r²SCAN+rVV10 gives rhombohedral Sc2InSb (R-3m) a formation energy of -0.66 eV/atom.

RPA@r²SCAN gives hexagonal LiO (P-6m2) (remark: doubtful: it includes the strain energy of another functional's geometry) an energy relative to the C2/m phase of 4.60 meV per atom.

HSE12 gives tetragonal WFe3Si2 (P4/mmm) (+0.75% uniaxial strain along [100]) an atomic volume of 10.8 Å3/atom.

DFT (LDA) predicts that TaWO4 (P-421m) has an average DOS within approximately ±0.4 eV of the Fermi level of 0.380 states/eV per atom.

hybrid DFT (HSE06) predicts that hexagonal Ag2Zn4AlSi (P-6m2) has a calculated band gap of 0.00 eV.

PET-MAD-S 1.6 (machine-learned potential) predicts that cubic IrRhIn2 (Fm-3m) has a formation energy of -0.33 eV/atom.

HISS+SOC predicts that monoclinic AlIn2GaPSb3 (Pm) has an atomic volume of 29.1 Å3/atom.

PET-OMAD-S (machine-learned potential) gives tetragonal Mg5Ti3 (I4/mmm) a wavenumber of the lowest-lying optical phonon at the Brillouin zone centre (negative if imaginary) of 136.0 cm^-1.

SCAN predicts that tetragonal MgNi2Ga (P4/mmm) has an atomic volume of 12.3 Å3/atom.

DD-r²SCANH gives trigonal Na2ThP2 (P-3m1) a calculated band gap of 2.31 eV.

DFT-PBEsol gives tetragonal Ca4SbTe2Cl (I4/mmm) (remark: doubtful) an electron band mass of 0.36 m0.

PBE0-1/3 predicts that Al3BN2P2 (P-4m2) (at 12 GPa) has a calculated Eg (direct) of 2.360 eV.